{"formula": "orthorhombic Si4C3Ge", "sg": "Amm2", "xc": "PBE+D3", "remark": "doubtful: it includes the strain energy of another functional's geometry", "E_form [eV atom⁻¹]": 0.19}